Relaxed structures from a DFT study of Ti on Si's site at the perfect screw dislocation in Si (Fd-3m)

They can include metastable forms and reference structures, such as a clean host or a free molecule. Learned potentials proposed many of the starting structures, and made any amorphous part.

The defect in the dipole's cell (Si575Ti, charge -2), relaxed in r2SCAN:
576
Lattice="20.3435 -18.8596 1.9249 19.8426 18.8596 -1.9245 0 0 15.3992" pbc="T T T"
Si 28.896 9.804 -0.96
Si 13.281 8.983 -0.7
Si 26.667 9.048 -0.741
Si 13.276 6.624 -0.632
Si 15.506 9.777 -0.557
Si 24.417 13.001 -0.58
Si 17.764 5.876 -0.467
Si 24.446 5.914 -0.545
Si 19.984 6.68 -0.459
Si 19.977 9.037 -0.5
Si 22.2 9.839 -0.543
Si 15.506 12.134 -0.523
Si 22.193 12.198 -0.488
Si 17.725 12.934 -0.447
Si 17.791 3.522 -0.327
Si 17.703 15.29 -0.31
Si 19.914 16.103 -0.289
Si 13.565 -0.452 0.048
Si 26.74 -0.384 0.04
Si 15.73 0.365 -0.032
Si 39.042 0.385 0.014
Si 19.839 18.455 -0.036
Si 5.591 0.444 0.086
Si 32.374 0.279 0.176
Si 24.66 -3.504 0.387
Si 13.502 -2.812 0.361
Si 5.482 2.789 0.365
Si 34.525 3.489 0.416
Si 26.89 -2.713 0.524
Si 11.316 -3.703 0.646
Si 28.942 0.241 0.567
Si 32.315 2.656 0.572
Si 7.714 3.516 0.611
Si 11.306 -6.023 0.72
Si 7.711 5.893 0.701
Si 29.16 -6.622 0.815
Si 30.019 6.64 0.841
Si 30.018 9.006 0.918
Si 9.056 -6.696 1.042
Si 9.925 6.668 1.042
Si 9.928 9.036 0.956
Si 31.354 -5.782 1.138
Si 31.317 -3.366 1.15
Si 27.801 3.521 1.149
Si 27.79 5.882 1.11
Si 12.157 9.803 1.168
Si 25.552 9.837 1.225
Si 12.201 2.682 1.348
Si 14.408 5.849 1.337
Si 25.547 12.203 1.296
Si 6.763 -2.666 1.378
Si 16.633 6.646 1.432
Si 23.329 6.698 1.391
Si 16.628 9.002 1.383
Si 23.323 9.056 1.363
Si 18.85 9.804 1.426
Si 14.384 12.917 1.392
Si 4.547 -3.494 1.499
Si 33.583 -2.795 1.537
Si 25.577 2.757 1.506
Si 14.422 3.491 1.488
Si 21.107 5.899 1.472
Si 18.842 12.16 1.472
Si 21.06 12.965 1.461
Si 10.28 -0.55 1.606
Si 18.916 2.734 1.63
Si 21.129 3.543 1.603
Si 21.031 15.32 1.607
Si 25.516 0.41 1.845
Si 23.344 -0.392 1.913
Si 2.189 0.415 1.913
Si 12.399 0.357 1.882
Si 18.986 0.383 1.895
Si 33.594 -0.467 1.964
Si 16.778 -0.431 1.95
Si 6.669 -0.34 2.034
Si 35.775 0.375 1.967
Si 19.151 -16.123 2.194
Si 21.363 -15.306 2.211
Si 21.283 -3.542 2.203
Si 16.829 -2.785 2.184
Si 23.496 -2.732 2.246
Si 21.346 -12.95 2.339
Si 19.091 -6.699 2.338
Si 21.31 -5.895 2.346
Si 14.617 -3.592 2.291
Si 35.664 2.716 2.288
Si 4.355 3.576 2.291
Si 16.883 -12.215 2.384
Si 23.565 -12.144 2.412
Si 16.877 -9.858 2.43
Si 23.568 -9.786 2.44
Si 19.098 -9.055 2.384
Si 14.628 -5.948 2.422
Si 14.66 -13.014 2.48
Si 25.8 -6.621 2.508
Si 10.152 -2.774 2.515
Si 12.409 -9.101 2.625
Si 25.789 -8.977 2.574
Si 12.413 -6.75 2.632
Si 28.059 -3.483 2.574
Si 31.161 3.484 2.581
Si 28.038 -5.851 2.693
Si 8.81 2.87 2.657
Si 31.151 5.844 2.708
Si 8.704 0.562 2.934
Si 28.898 9.813 2.892
Si 7.935 -5.873 3.032
Si 28.778 0.516 2.975
Si 11.056 5.859 3.035
Si 32.498 -6.693 3.066
Si 28.913 2.835 3.066
Si 26.681 6.658 3.097
Si 13.274 9.012 3.143
Si 26.676 9.028 3.11
Si 7.943 -3.503 3.155
Si 30.278 -2.751 3.19
Si 11.058 3.49 3.182
Si 13.28 6.647 3.216
Si 24.447 5.913 3.307
Si 19.973 9.031 3.348
Si 15.506 9.78 3.291
Si 22.197 9.832 3.302
Si 15.502 12.135 3.325
Si 24.413 12.992 3.258
Si 24.463 3.56 3.429
Si 17.757 5.869 3.379
Si 19.978 6.674 3.387
Si 22.19 12.191 3.359
Si 17.722 12.937 3.405
Si 34.715 -3.591 3.451
Si 3.397 -2.721 3.482
Si 15.56 2.703 3.471
Si 22.247 2.76 3.545
Si 17.779 3.512 3.517
Si 17.699 15.292 3.544
Si 36.93 -2.785 3.558
Si 19.91 16.104 3.568
Si 3.235 -0.381 3.829
Si 20.093 -0.406 3.849
Si 26.725 -0.363 3.76
Si 36.911 -0.434 3.835
Si 15.602 0.359 3.826
Si 22.281 0.412 3.817
Si 13.376 -0.458 3.929
Si 5.4 0.437 3.905
Si 32.515 0.364 3.936
Si 39.105 0.386 3.864
Si 19.844 18.453 3.856
Si 22.489 -16.094 4.11
Si 17.949 -3.57 4.124
Si 20.161 -2.757 4.097
Si 18.036 -15.338 4.155
Si 24.635 -3.497 4.236
Si 13.487 -2.804 4.209
Si 30.408 -0.574 4.207
Si 5.465 2.796 4.217
Si 18.011 -12.983 4.288
Si 24.685 -12.93 4.339
Si 20.229 -12.177 4.274
Si 20.222 -9.821 4.311
Si 15.754 -6.728 4.335
Si 22.438 -6.66 4.297
Si 17.972 -5.925 4.256
Si 34.525 3.493 4.272
Si 13.538 -12.241 4.447
Si 15.756 -9.084 4.37
Si 22.444 -9.017 4.351
Si 24.661 -5.856 4.39
Si 26.856 -2.687 4.358
Si 32.304 2.69 4.421
Si 26.909 -12.147 4.506
Si 13.536 -9.889 4.508
Si 26.912 -9.792 4.515
Si 11.255 -3.53 4.461
Si 7.652 3.684 4.498
Si 11.264 -5.907 4.556
Si 7.668 6.004 4.569
Si 29.153 -6.681 4.681
Si 30.018 6.651 4.692
Si 29.142 -9.039 4.758
Si 9.93 9.027 4.815
Si 30.019 9.013 4.766
Si 9.05 -6.68 4.898
Si 9.921 6.669 4.891
Si 31.407 -6.015 5.003
Si 27.798 5.886 5.009
Si 31.421 -3.697 5.063
Si 27.8 3.521 5.086
Si 12.164 9.77 5.055
Si 25.543 9.846 5.06
Si 25.537 12.205 5.14
Si 6.772 -2.699 5.198
Si 12.21 2.654 5.226
Si 14.404 5.845 5.187
Si 23.322 6.7 5.237
Si 16.627 8.999 5.233
Si 23.319 9.056 5.21
Si 4.552 -3.509 5.338
Si 14.43 3.479 5.343
Si 21.101 5.902 5.319
Si 16.632 6.641 5.283
Si 18.851 9.803 5.275
Si 18.844 12.16 5.321
Si 14.39 12.904 5.25
Si 21.066 12.968 5.31
Si 33.605 -2.817 5.388
Si 25.573 2.78 5.365
Si 21.12 3.547 5.448
Si 8.683 0.534 5.458
Si 18.907 2.736 5.475
Si 21.04 15.325 5.456
Si 6.564 -0.374 5.74
Si 18.962 0.384 5.723
Si 25.633 0.435 5.668
Si 33.667 -0.463 5.76
Si 16.773 -0.433 5.755
Si 23.424 -0.379 5.756
Si 2.202 0.413 5.821
Si 35.831 0.358 5.803
Si 12.299 0.326 5.877
Si 19.166 -16.124 6.043
Si 16.823 -2.784 6.025
Si 21.376 -15.313 6.06
Si 14.613 -3.594 6.136
Si 21.283 -3.534 6.058
Si 23.497 -2.722 6.104
Si 35.675 2.7 6.129
Si 4.353 3.575 6.149
Si 21.353 -12.957 6.189
Si 16.884 -12.21 6.236
Si 19.098 -9.05 6.237
Si 19.091 -6.695 6.192
Si 21.311 -5.889 6.199
Si 14.663 -13.011 6.337
Si 23.571 -12.154 6.263
Si 16.877 -9.854 6.282
Si 23.565 -9.799 6.29
Si 14.63 -5.948 6.264
Si 25.792 -9.018 6.419
Si 12.407 -6.732 6.436
Si 25.787 -6.657 6.353
Si 28.006 -3.513 6.394
Si 8.816 2.757 6.366
Si 31.127 3.479 6.447
Si 12.405 -9.088 6.451
Si 28.013 -5.877 6.537
Si 10.161 -2.883 6.507
Si 31.138 5.847 6.559
Si 30.371 -0.597 6.686
Si 28.894 9.811 6.742
Si 10.264 -0.575 6.783
Si 7.919 -5.87 6.889
Si 30.258 -2.906 6.909
Si 11.04 5.852 6.884
Si 26.652 6.723 6.937
Si 32.513 -6.743 6.984
Si 7.913 -3.503 7.033
Si 28.901 2.766 7.018
Si 11.026 3.482 7.006
Si 13.28 8.979 7.011
Si 26.658 9.069 6.953
Si 13.276 6.621 7.073
Si 15.506 9.771 7.144
Si 24.419 12.997 7.114
Si 17.765 5.876 7.232
Si 24.437 5.926 7.156
Si 19.986 6.678 7.24
Si 19.978 9.035 7.2
Si 22.202 9.836 7.154
Si 15.505 12.127 7.182
Si 22.194 12.195 7.21
Si 34.719 -3.603 7.308
Si 3.415 -2.722 7.327
Si 15.58 2.712 7.33
Si 24.447 3.573 7.282
Si 17.723 12.932 7.257
Si 36.926 -2.79 7.418
Si 22.235 2.765 7.391
Si 17.794 3.522 7.374
Si 17.699 15.287 7.398
Si 19.91 16.102 7.416
Si 32.39 0.302 7.628
Si 22.266 0.413 7.632
Si 3.365 -0.38 7.698
Si 13.568 -0.45 7.75
Si 20.066 -0.404 7.682
Si 26.63 -0.386 7.682
Si 36.87 -0.442 7.714
Si 15.733 0.368 7.671
Si 39.058 0.381 7.731
Si 19.829 18.452 7.687
Si 5.59 0.442 7.791
Si 20.151 -2.754 7.946
Si 28.74 0.549 7.892
Si 22.485 -16.093 7.975
Si 18.041 -15.34 8
Si 17.94 -3.564 7.972
Si 18.013 -12.986 8.135
Si 20.23 -12.18 8.121
Si 22.435 -6.665 8.146
Si 17.965 -5.921 8.107
Si 24.635 -3.509 8.083
Si 13.504 -2.81 8.061
Si 5.48 2.787 8.068
Si 34.519 3.466 8.106
Si 24.687 -12.93 8.2
Si 20.222 -9.824 8.16
Si 15.751 -9.082 8.221
Si 22.442 -9.021 8.199
Si 15.746 -6.724 8.187
Si 24.657 -5.867 8.235
Si 26.854 -2.707 8.22
Si 32.302 2.636 8.23
Si 13.526 -12.23 8.296
Si 11.318 -3.7 8.347
Si 7.712 3.512 8.314
Si 26.902 -12.13 8.406
Si 13.524 -9.866 8.354
Si 26.907 -9.781 8.394
Si 11.306 -6.019 8.42
Si 7.709 5.888 8.406
Si 29.144 -6.677 8.529
Si 30.019 6.663 8.548
Si 29.143 -9.037 8.612
Si 30.023 9.023 8.621
Si 9.056 -6.69 8.742
Si 9.924 6.66 8.749
Si 9.925 9.026 8.669
Si 27.764 5.999 8.845
Si 31.371 -5.937 8.861
Si 31.368 -3.583 8.921
Si 27.75 3.682 8.901
Si 12.157 9.783 8.896
Si 25.548 9.847 8.927
Si 12.202 2.683 9.05
Si 14.408 5.852 9.043
Si 25.547 12.21 8.995
Si 6.764 -2.667 9.077
Si 16.634 6.645 9.134
Si 23.327 6.703 9.096
Si 16.629 9.001 9.086
Si 23.322 9.06 9.065
Si 18.852 9.803 9.126
Si 14.381 12.91 9.096
Si 4.548 -3.497 9.197
Si 33.586 -2.826 9.23
Si 25.566 2.793 9.207
Si 14.424 3.492 9.191
Si 21.107 5.9 9.176
Si 18.843 12.158 9.173
Si 21.061 12.963 9.16
Si 10.282 -0.548 9.306
Si 18.919 2.735 9.334
Si 21.133 3.544 9.311
Si 21.031 15.317 9.308
Si 25.487 0.438 9.525
Si 33.471 -0.49 9.567
Si 23.326 -0.382 9.606
Si 35.688 0.343 9.643
Si 2.182 0.413 9.626
Si 12.401 0.358 9.583
Si 18.991 0.386 9.609
Si 16.782 -0.428 9.657
Si 6.671 -0.342 9.735
Si 19.152 -16.126 9.898
Si 21.363 -15.308 9.915
Si 21.279 -3.539 9.904
Si 16.832 -2.782 9.887
Si 23.488 -2.722 9.946
Si 21.344 -12.953 10.042
Si 19.09 -6.7 10.04
Si 21.308 -5.893 10.048
Si 14.62 -3.588 9.993
Si 35.645 2.688 9.982
Si 4.354 3.577 9.994
Si 16.879 -12.222 10.082
Si 23.562 -12.148 10.114
Si 16.874 -9.863 10.13
Si 23.563 -9.792 10.142
Si 19.096 -9.057 10.085
Si 14.632 -5.943 10.123
Si 14.656 -13.029 10.173
Si 25.786 -6.634 10.207
Si 10.153 -2.772 10.215
Si 12.414 -9.09 10.327
Si 25.782 -8.987 10.275
Si 12.417 -6.741 10.332
Si 28.022 -3.512 10.255
Si 31.157 3.469 10.263
Si 28.019 -5.872 10.391
Si 28.782 0.56 10.354
Si 8.81 2.869 10.359
Si 31.158 5.835 10.399
Si 8.706 0.562 10.635
Si 28.898 9.822 10.598
Si 7.936 -5.87 10.733
Si 28.908 2.85 10.727
Si 11.058 5.857 10.741
Si 32.498 -6.72 10.823
Si 30.25 -2.845 10.827
Si 26.668 6.713 10.831
Si 26.667 9.068 10.828
Si 7.945 -3.501 10.855
Si 11.058 3.489 10.884
Si 13.281 6.646 10.927
Si 13.276 9.011 10.864
Si 24.447 5.925 11.016
Si 19.975 9.03 11.049
Si 15.507 9.782 10.995
Si 22.197 9.833 11.005
Si 15.501 12.137 11.03
Si 24.414 12.991 10.961
Si 24.472 3.57 11.145
Si 17.758 5.869 11.082
Si 19.979 6.674 11.09
Si 22.191 12.19 11.059
Si 17.721 12.939 11.105
Si 34.702 -3.597 11.162
Si 3.398 -2.724 11.182
Si 15.563 2.702 11.173
Si 17.782 3.513 11.221
Si 17.693 15.295 11.244
Si 36.912 -2.787 11.263
Si 22.258 2.764 11.256
Si 19.905 16.105 11.265
Si 26.783 -0.325 11.371
Si 3.239 -0.383 11.532
Si 36.818 -0.437 11.544
Si 15.604 0.359 11.53
Si 22.314 0.415 11.538
Si 19.827 18.455 11.545
Si 30.25 -0.655 11.638
Si 13.378 -0.457 11.631
Si 20.117 -0.4 11.562
Si 32.402 0.289 11.601
Si 5.403 0.438 11.606
Si 39.042 0.378 11.571
Si 22.487 -16.096 11.815
Si 17.955 -3.567 11.826
Si 20.168 -2.753 11.803
Si 18.02 -15.352 11.854
Si 24.651 -3.474 11.925
Si 13.489 -2.802 11.91
Si 5.468 2.798 11.918
Si 18.004 -12.994 11.986
Si 24.686 -12.928 12.041
Si 20.224 -12.181 11.975
Si 20.222 -9.822 12.012
Si 15.756 -6.727 12.035
Si 22.445 -6.652 11.997
Si 17.974 -5.923 11.958
Si 26.869 -2.642 12.04
Si 34.504 3.463 11.968
Si 13.539 -12.245 12.14
Si 15.757 -9.085 12.069
Si 22.445 -9.012 12.052
Si 24.669 -5.837 12.088
Si 32.279 2.633 12.101
Si 26.908 -12.143 12.209
Si 13.539 -9.891 12.205
Si 26.912 -9.786 12.217
Si 11.257 -3.526 12.161
Si 7.654 3.688 12.198
Si 11.267 -5.902 12.256
Si 7.67 6.009 12.269
Si 29.146 -6.666 12.387
Si 30.03 6.643 12.388
Si 29.139 -9.026 12.462
Si 9.931 9.04 12.516
Si 30.025 9.007 12.464
Si 9.053 -6.673 12.6
Si 9.922 6.679 12.592
Si 31.379 -5.95 12.726
Si 27.812 5.879 12.702
Si 31.348 -3.613 12.817
Si 27.846 3.507 12.776
Si 12.155 9.805 12.761
Si 25.54 9.856 12.78
Si 6.773 -2.698 12.897
Si 12.211 2.652 12.927
Si 14.407 5.839 12.889
Si 23.321 6.702 12.945
Si 16.629 9.001 12.934
Si 23.318 9.059 12.916
Si 25.535 12.212 12.851
Si 4.554 -3.51 13.038
Si 14.431 3.475 13.044
Si 21.102 5.902 13.023
Si 16.632 6.642 12.984
Si 18.853 9.804 12.975
Si 18.846 12.162 13.019
Si 14.383 12.918 12.951
Si 21.067 12.969 13.009
Si 33.571 -2.829 13.087
Si 25.614 2.783 13.069
Si 8.686 0.534 13.157
Si 18.911 2.735 13.178
Si 21.124 3.547 13.154
Si 21.041 15.326 13.151
Si 6.568 -0.373 13.439
Si 18.972 0.384 13.428
Si 25.762 0.441 13.364
Si 33.502 -0.495 13.511
Si 16.78 -0.434 13.456
Si 23.514 -0.367 13.466
Si 2.192 0.414 13.514
Si 35.704 0.351 13.518
Si 12.297 0.325 13.577
Si 19.152 -16.128 13.744
Si 16.826 -2.784 13.726
Si 21.367 -15.314 13.76
Si 14.615 -3.594 13.836
Si 21.302 -3.526 13.759
Si 23.523 -2.713 13.805
Si 35.651 2.696 13.836
Si 4.354 3.581 13.847
Si 21.353 -12.954 13.889
Si 16.874 -12.223 13.934
Si 19.097 -9.052 13.937
Si 19.096 -6.694 13.893
Si 21.317 -5.884 13.899
Si 14.651 -13.031 14.031
Si 23.574 -12.142 13.963
Si 16.874 -9.862 13.981
Si 23.578 -9.781 13.99
Si 14.631 -5.948 13.963
Si 12.409 -9.09 14.148
Si 25.808 -8.981 14.117
Si 12.408 -6.732 14.135
Si 25.82 -6.607 14.051
Si 28.094 -3.382 14.066
Ti 30.458 0.29 14.051
Si 8.818 2.758 14.064
Si 31.154 3.456 14.144
Si 28.046 -5.778 14.229
Si 10.161 -2.882 14.207
Si 31.148 5.835 14.257
Si 30.264 -2.375 14.52
Si 10.263 -0.576 14.483
Si 7.919 -5.868 14.592
Si 28.981 2.566 14.622
Si 11.041 5.853 14.581
Si 26.668 6.694 14.638
Si 32.493 -6.693 14.694
Si 7.913 -3.502 14.734
Si 11.027 3.484 14.704
Si 34.707 -3.59 15.009
Si 3.416 -2.722 15.024
Si 15.579 2.708 15.029
Si 24.464 3.56 14.981
Si 36.917 -2.785 15.116
Si 22.247 2.761 15.092
Si 22.304 0.409 15.327
Si 3.367 -0.378 15.387
Si 20.091 -0.404 15.379
Si 36.846 -0.435 15.392
Si 20.159 -2.754 15.645
Si 22.486 -16.09 15.671
Si 18.024 -15.349 15.699
Si 17.945 -3.564 15.671
Si 18.005 -12.992 15.833
Si 20.225 -12.182 15.819
Si 22.443 -6.662 15.845
Si 17.966 -5.92 15.806
Si 24.692 -12.921 15.898
Si 20.223 -9.825 15.858
Si 15.751 -9.084 15.92
Si 22.444 -9.018 15.897
Si 15.746 -6.726 15.885
Si 24.667 -5.859 15.935
Si 13.532 -12.236 15.993
Si 26.908 -12.114 16.102
Si 13.524 -9.872 16.052
Si 26.919 -9.758 16.09
Si 29.152 -8.996 16.304
